First-principles data

| Crystal | Space group | Case | Method | Remark | Result |
|---|---|---|---|---|---|
| monoclinic W$_{2}$NbVC$_{2}$ | Pm, no. 6 | lattice fixed to that of TaNbW$_{2}$C$_{2}$ | GGA-PBEsol | - | average DOS within approximately ±0.2 eV of the Fermi level 0.453 states/eV per atom; orientationally averaged unscreened plasma frequency 4.919 eV; ρ$_{0λ}$ averaged over transport directions 10.94 10⁻¹⁶ Ω m² |
| tetragonal Al$_{2}$AuNb | P4/mmm, no. 123 | -2% isotropic strain within the (100) plane | HSE | - | average DOS within approximately ±0.2 eV of the Fermi level 0.232 states/eV per atom; Fermi velocity averaged over the Fermi surface 6.541 10⁵ m/s; E$_{strained}$ − E$_{unstrained}$ 10.77 meV per atom; direction-averaged in-plane stress σ$_{ip}$ (positive for tension) -5.521 GPa |
| cubic AgNi$_{7}$ | Fm-3m, no. 225 | lattice fixed to that of Pd$_{7}$Ag | DFT-LDA | doubtful | average DOS within approximately ±0.2 eV of the Fermi level 2.232 states/eV per atom |
| orthorhombic PtSi | Pnma, no. 62 | +3% isotropic strain within the (100) plane | mBEEF | - | average DOS within approximately ±0.2 eV of the Fermi level 0.255 states/eV per atom; E$_{strained}$ − E$_{unstrained}$ 25.60 meV per atom; direction-averaged in-plane stress σ$_{ip}$ (positive for tension) 9.003 GPa |